Computed values

compound; space group; functional; result
MgAg2SnS4; P-42m; r2SCANh; calculated bandgap energy 1.5 eV
CdZn2HgSTe3; Amm2, #38; DFT (r2SCAN); ΔH_f -0.5 eV atom⁻¹